## BaZrO₇Te₂ [#40]
r2SCAN+rVV10 results
net spin moment: 0.00 Bohr magnetons per atom

## TaHg₄Bi₂F₁₂ [#1]
r2SCAN+rVV10 results
net spin moment: 0.00 Bohr magnetons per atom

## CaZn2 [P63/mmc]
DFT (r2SCAN) results
net spin moment: 0.00 Bohr magnetons per atom

## hafnium tungstate [#12]
hybrid DFT (HSE06) results
net spin moment: 0.00 Bohr magnetons per atom

## Ga₂LiNaTe₄ [#82]
r2SCAN+rVV10 results
net spin moment: 0.00 Bohr magnetons per atom

## Sn₂In₃Zn₃P₆ [#217]
DFT (r2SCAN) results
net spin moment: 0.00 Bohr magnetons per atom

## RuSr₄O₆ [#167]
DFT (r2SCAN) results
net spin moment: 0.00 Bohr magnetons per atom

## TaAlMg₂O₆ [#146]
hybrid DFT (HSE06) results
net spin moment: 0.00 Bohr magnetons per atom

## La2SnH [P4/nmm]
DFT (LDA) results
net spin moment: 0.00 Bohr magnetons per atom

## Ga₁₀Pt₃Ru₃ [#118]
DFT (r2SCAN) results
net spin moment: 0.00 Bohr magnetons per atom

## phosphorus [#36]
HSEsol results
net spin moment: 0.00 Bohr magnetons per atom

## BiTi [#129]
r2SCAN+D4 results
net spin moment: 0.00 Bohr magnetons per atom

## GaScS₃ [#169]
DFT (r2SCAN) results
net spin moment: 0.00 Bohr magnetons per atom

## ordered Mg₀.₅Hg₀.₅Sb₂ [#22]
r2SCAN+rVV10 results
net spin moment: 0.00 Bohr magnetons per atom

## Hg₅S₄O₁₄ [#2]
rev-vdW-DF2 results
net spin moment: 0.00 Bohr magnetons per atom

## PbZnTe2 [R3m]
hybrid DFT (HSE06) results
net spin moment: 0.00 Bohr magnetons per atom

## Al₂BeSe₄ [#121]
r2SCAN+rVV10 results
net spin moment: 0.00 Bohr magnetons per atom

## BeHfSi [#109]
r2SCAN+rVV10 results
net spin moment: 0.00 Bohr magnetons per atom

## YAsO₃ [#14]
DFT (r2SCAN) results
net spin moment: 0.00 Bohr magnetons per atom

## ScAlCO [P63mc]
r2SCAN+rVV10 results
net spin moment: 0.00 Bohr magnetons per atom

## Pt₃PdSi₄S₄ [#146]
r2SCAN+rVV10 results
net spin moment: 0.00 Bohr magnetons per atom

## ZnMg₂P₂ [#156]
r2SCANh results
net spin moment: 0.00 Bohr magnetons per atom

## V₂TaLa₃O₁₂ [#15]
DFT (r2SCAN) results
net spin moment: 0.00 Bohr magnetons per atom

## lutetium tritelluride [#63]
r2SCAN+rVV10 results
net spin moment: 0.00 Bohr magnetons per atom